Computed values

Calculations on Fe2PtPd2Ni3 (Pmm2) with DFT-PBE yield a theoretical density of 11.09 g/cm3, a mean distance to the closest neighbouring atom of 2.551 Å, an a-axis lattice constant of 3.767 Å, a b of 3.791 Å, a lattice parameter c of 7.294 Å and a Pt-site bond length averaged over the 12 nearest neighbours of 2.700 Å. With DFT-PBEsol, we obtain for In3Al5As8 (Cm) a theoretical density of 4.539 g/cm3, a mean distance to the closest neighbouring atom of 2.483 Å, an a-axis lattice constant of 26.98 Å, a b of 4.120 Å, a lattice parameter c of 7.127 Å and a conventional-cell β of 95.02 °. Calculations on orthorhombic Hg₃SSeTe (Imm2) with DFT-PBE yield a theoretical density of 9.265 g/cm3, a mean distance to the closest neighbouring atom of 2.813 Å, an a-axis lattice constant of 4.075 Å, a b of 5.942 Å, a lattice parameter c of 12.44 Å and a Hg-site bond length averaged over the 6 nearest neighbours of 2.931 Å. With DFT (LDA), we obtain for orthorhombic HfGe₂SiO₈ (Cmm2) a theoretical density of 6.962 g/cm3, a mean distance to the closest neighbouring atom of 1.836 Å, an a-axis lattice constant of 6.201 Å, a b of 6.338 Å, a lattice parameter c of 5.824 Å and a Hf-site bond length averaged over the 6 nearest neighbours of 2.024 Å. Calculations on tetragonal Li₂VNbSe₆ (P4/m) with DFT-PBEsol yield a theoretical density of 4.998 g/cm3, a mean distance to the closest neighbouring atom of 2.529 Å, an a-axis lattice constant of 6.511 Å, a lattice parameter c of 4.950 Å and a V-site bond length averaged over the 6 nearest neighbours of 2.454 Å. With DFT-PBEsol, we obtain for rhombohedral PbTiO₃ (R3m) a theoretical density of 8.175 g/cm3, a mean distance to the closest neighbouring atom of 1.991 Å, an a-axis lattice constant of 5.560 Å, a lattice parameter c of 6.899 Å and a Pb-site bond length averaged over the 12 nearest neighbours of 2.807 Å. In the lab, PbTiO3 (perovskite, P4mm) shows a density of 8.014 g/cm³ (from unit-cell volume). Calculations on tetragonal GeY₂O₄ (I4/mmm) with DFT (r2SCAN) yield a theoretical density of 5.649 g/cm3, a mean distance to the closest neighbouring atom of 2.037 Å, an a-axis lattice constant of 3.899 Å, a lattice parameter c of 12.16 Å and a Ge-site bond length averaged over the 6 nearest neighbours of 2.029 Å. Calculations on rhombohedral HfVO₄ (R-3m) with DFT (r2SCAN) yield a theoretical density of 8.354 g/cm3, a mean distance to the closest neighbouring atom of 2.071 Å, an a-axis lattice constant of 3.474 Å, a lattice parameter c of 16.74 Å and a V-site bond length averaged over the 8 nearest neighbours of 2.078 Å. With DFT (r2SCAN), we obtain for trigonal Ga₅InP₆ (P3m1) a theoretical density of 4.254 g/cm3, a mean distance to the closest neighbouring atom of 2.369 Å, an a-axis lattice constant of 3.906 Å, a lattice parameter c of 19.18 Å and a P-site bond length averaged over the 4 nearest neighbours of 2.395 Å. Calculations on stannite-type Cu₂MnSnSe₄ with DFT-PBE yield a theoretical density of 5.277 g/cm3, a mean distance to the closest neighbouring atom of 2.474 Å, an a-axis lattice constant of 5.806 Å, a lattice parameter c of 11.51 Å and a Se-site bond length averaged over the 4 nearest neighbours of 2.510 Å. Experiment gives Cu2MnSnSe4 (I-42m) a density of 5.42 g/cm³ (tetragonal, X-ray density) and a = 5.762 Å (tetragonal). With DFT-PBEsol, we obtain for trigonal ordered Ga₀.₅Sc₀.₅N (P3m1) a theoretical density of 4.633 g/cm3, a mean distance to the closest neighbouring atom of 1.984 Å, an a-axis lattice constant of 3.359 Å, a lattice parameter c of 5.236 Å and a Sc-site bond length averaged over the 4 nearest neighbours of 2.060 Å. Calculations on cubic Li₂WO₄ (Fd-3m) (+1.2% isotropic strain within the (001) plane) with DFT-PBEsol yield a theoretical density of 5.720 g/cm3, a mean distance to the closest neighbouring atom of 1.882 Å, a minimum first-shell distance around O of 1.796 Å, a longest O bond length in the first coordination shell of 1.796 Å and a strain perpendicular to the (001) plane of -1.188 %. Calculations on Pb4HgSe5 (I4/mmm) with DFT-PBEsol yield a theoretical density of 8.622 g/cm3, a mean distance to the closest neighbouring atom of 2.913 Å, an a-axis lattice constant of 4.284 Å, a lattice parameter c of 29.89 Å and a Hg-site bond length averaged over the 6 nearest neighbours of 2.956 Å. Calculations on hexagonal VWSe₂Te₂ (P-6m2) with rev-vdW-DF2 yield a theoretical density of 7.967 g/cm3, a mean distance to the closest neighbouring atom of 2.623 Å, an a-axis lattice constant of 3.440 Å, a lattice parameter c of 13.18 Å and a V-site bond length averaged over the 6 nearest neighbours of 2.523 Å. With DFT-PBE, we obtain for Nb2O5 (Pmm2) a theoretical density of 4.975 g/cm3, a mean distance to the closest neighbouring atom of 1.927 Å, an a-axis lattice constant of 3.839 Å, a b of 7.414 Å, a lattice parameter c of 6.234 Å and an average Nb-site bond length (first coordination sphere) of 2.014 Å. In experiments on Nb2O5 (phase not stated), the density is 4.7 g/cm³. With DFT-PBE, we obtain for orthorhombic MoCr₂Ge₆ (C222) a theoretical density of 8.063 g/cm3, a mean distance to the closest neighbouring atom of 2.591 Å, an a-axis lattice constant of 4.765 Å, a b of 8.221 Å, a lattice parameter c of 6.683 Å and a Ge-site bond length averaged over the 10 nearest neighbours of 2.695 Å.